Within LC-ωPBE-D3(BJ)/SMD//B3LYP-D4, H2F3⁻ attack on a Ge(SiH3)(OH)2-SiH3 cluster representing SiGe with Ge–Si bond rupture in aqueous medium (1 M etchant, +3 explicit H2O, direct reaction, no adduct formed) (remark: this method missed its lab check) is found to have a reactant-complex free energy at 25 °C, referenced to the free reactants of 20.6 kJ/mol, a ΔG_TS1 vs. isolated reactants (Ge-F forms, Ge-Si breaks, H transfer, 25 °C) of 155.4 kJ/mol, a ΔG(INT) relative to isolated reactants (bond cleaved, new group on central atom, T = 25 °C) of 149.6 kJ/mol, a free energy of the second transition state (2 hydrogen transfers) with respect to the isolated reactants at 25 °C of 150.9 kJ/mol and a Gibbs free energy of the product complex relative to the separated reactants at 25 °C of -8.4 kJ/mol.
rocksalt-structured GaN with 16.7% of its cation sites taken by Zn and 8.33% by Ta (fully relaxed Ga36Zn8Ta4N48 supercell, one special quasi-random structure) was studied in r2SCAN+rVV10, where its effective CN of Ga equals 5.8, its mean interatomic distance from Ga to its bonded neighbors equals 2.105 Å, its effective CN of Ta equals 5.7, its mean interatomic distance from Ta to its bonded neighbors equals 2.083 Å, its effective CN of Zn equals 5.8 and its mean interatomic distance from Zn to its bonded neighbors equals 2.193 Å.
gaseous TiCpF2 (name: (cyclopentadienyl)difluorotitanium) was studied in ωB97X-D3(BJ), where its zero-point vibrational energy equals 2.433 eV.
Within PBE0-D3(BJ)//ωB97X-D3(BJ), the gas-phase dissociative ionization e⁻ + AlHMeCl → AlHMe⁺ + Cl + 2 e⁻ (remark: not checked against measurements) is found to have a reaction threshold energy from thermochemistry at 0 K of 11.76 eV.
Within hybrid DFT (HSE06), S on Si's site next to interstitial C in diamond cubic Si in Fd-3m (charge +1, spin 1/2, about Cs symmetry, nucleus: Si with 1 C at 1.89 Å and 3 Si at 2.35 to 2.43 Å, 1.89 Å from the atom with the most spin) is found to have a Voronoi atomic spin population ρ of 0.006 electrons, a site-projected net spin of s character (PAW sphere) of -0.004 electrons, a PAW-sphere p spin population of the atom of -0.011 electrons and a d-projected spin magnetization within the atom's PAW sphere of 0.010 electrons.
tetragonal (P42/nmc) ZrO2 co-doped with La on 6.25% and Si on 3.12% of the cation sites, with compensating vacancies on 1.56% of the O sites (fully relaxed Zr29La2SiO63 supercell, one special quasi-random structure) was studied in HSE06 on r2SCAN+rVV10 geometries (remark: not checked against measurements), where its offset of the highest occupied level from that of the polar Pca2_1 phase, aligned at the anions equals -0.17 eV and its lowest unoccupied level relative to that of the polar Pca21 phase, aligned at the anions equals 0.20 eV.
surface-bound Ru(C2H4)Cl3 on aluminum-terminated RuAl(100) was studied in RPBE//rev-vdW-DF2 (remark: the same calculation in rev-vdW-DF2 missed its lab check; the program warned about an electronic state), where its energy of formation from Ru(s), CH4(g), HCl(g) and H2(g) equals -1.27 eV.
hexagonal BaCuBi in No. 194 (DFT-r2SCAN optimised crystal structure) was studied in r2SCAN with spin–orbit coupling + Boltzmann transport with a constant mean free path (remark: the same calculation in r2SCAN missed its lab check; without dispersion, so weakly bound layers or chains may lie too far apart; its Fermi surface is small, so slight doping could change this greatly; it has a gap, or nearly one, in some functional, so may be no metal; so anisotropic that a polycrystal's value can lie far from the mean), where its normal Hall coefficient at 295 K (low field along a, negative for n-type conduction) equals -251 ×10⁻¹⁰ m³/C, its initial slope dρ_H/dB of the ordinary Hall resistivity at 295 K for B ∥ c (negative if electron-like) equals 67.3 ×10⁻¹⁰ m³/C and its directionally averaged low-field Hall coefficient R0 at T = 295 K equals -145 ×10⁻¹⁰ m³/C.
Within r2SCAN+rVV10, the reaction O-[C3H9Si]* + HfCl4 → O-HfCl3* + [C3H9Si]Cl at a full inhibitor layer of (dimethylamino)trimethylsilane (bound by SiMe3(NMe2) + H* → SiC3H9* + C2H7N; 2.8 per nm²) on Cu2O(100) with 5.6 bridging OH/nm² (model of native copper oxide) (cell footprint 1.43 nm²) is found to have a transition-state Bader charge of the reacting O atom of -1.27 e, a transition-state Bader charge of the reacting Si atom of 2.90 e, a transition-state Bader charge of the reacting Hf atom of 2.48 e and a transition-state Bader charge of the reacting Cl atom of -0.73 e.
the HfS2 monolayer supported on a polar α-In2Se3-like Ga2S3 monolayer (1×1/1×1 stacking, polar layer strained to match, polarization pointing toward HfS2 on its tetrahedral side) was studied in optB86b-vdW (remark: not checked against measurements), where its VBM relative to the vacuum level above equals -5.549 eV and its CBM energy referenced to the top-surface vacuum level equals -5.321 eV.
Within B2GP-PLYP-D3(BJ)//ωB97X-D3(BJ), the IrH2Cl + Cl channel of gas-phase IrH2Cl2 dissociation (remark: not checked against measurements) is found to have a dissociation energy at 0 K of 3.40 eV.
gaseous W(CO)2(N2) (name: dicarbonyl(dinitrogen)tungsten) was studied in ωB97M-V//ωB97X-D3(BJ), where its E(cation//cation) − E(cation//neutral) equals -0.37 eV and its energy change of the anion on relaxation from the neutral geometry equals -0.05 eV.
the gas-phase reaction HfCpCl3 + Si(OH)(NH2)3 → Hf(OSi(NH2)3)CpCl2 + HCl (second reactant: a molecular model of a silanol on nitride; surface modeled: silicon nitride) was studied in ωB97X-D3(BJ), where its r_Hf–O (new bond in product 1) equals 1.92 Å, its MBO of the newly formed Hf–O bond in product 1 equals 1.09, its Hirshfeld atomic charge of hafnium in product 1 equals 0.64 e, its d(H–Cl) of the new bond in the second product equals 1.28 Å and its Mayer's bond order for the new hydrogen-chlorine bond in the second-listed product equals 0.99.
Within rev-vdW-DF2, the reaction CNH2* → CNH* + H* on Mo(321) (remark: this method missed its lab check) is found to have an activation energy (Ea) relative to the adsorbed reactant state of 0.97 eV.
zinc blende AlN with Be on 12.5% of the cation sites and compensating vacancies on 4.17% of the N sites (stress-free, one quasi-random Al42Be6N46 cell) was studied in DFT (LDA) (remark: not checked against measurements), where its relative energy (wurtzite phase = 0) equals 80.1 meV per formula unit.
NbCl5/anatase-TiO2(101), clean surface (coverage 0.86 per nm², reacted: split into NbCl4 (on O and Ti) and Cl (on Ti), 1 Nb-Cl bond opened) was studied in RPBE-D3//r2SCAN+rVV10 (remark: not checked against measurements; other products may be lower), where its energy change on reactive adsorption of the gas-phase molecule (negative if exothermic) equals -1.79 eV.